Crystal	Case	Method	Remark	Activation energy for molecular desorption from the Arrhenius equation at 250 °C [eV]	150 °C rate constant for desorption as the intact molecule, as log10(k/s⁻¹)	250 °C rate constant for desorption as the intact molecule, as log10(k/s⁻¹)	350 °C rate constant for desorption as the intact molecule, as log10(k/s⁻¹)	450 °C rate constant for desorption as the intact molecule, as log10(k/s⁻¹)
amorphous MoO₃ with 4.1 OH/nm² (model of the native oxide on Mo)	H2 adsorbed on a full inhibitor layer of bis(dimethylamino)dimethylsilane (bound by SiMe2(NMe2)2 + H* → SiC4H12N* + C2H7N; 2.0 per nm²), surface cell area 1.46 nm²	transition-state theory on HSE06-D3(BJ)//r²SCAN+rVV10	r2SCAN+rVV10 missed its lab check on layers' densities and losses; one patch of a glass that a learned potential made	0.06	12.5	12.6	12.7	12.7